According to TASK, calcium zirconate (#148) has an average electron effective mass of 1.85 mₑ.